Simulation summary

tantalum chromium carbide Ta4Cr3C7 (space group R3) by r2SCAN -> density of states within about 0.4 eV of the Fermi energy 0.260 states/eV per atom, spin polarisation of the electronic states near the Fermi level 10.70 %, max. atomic spin moment m_s 2.362 Bohr magnetons
V2MoRu (space group P4/mmm), Ir substituting for Ru, 1 in 8 by r²SCAN+SOC -> density of states within about 0.4 eV of the Fermi energy 0.662 states/eV per atom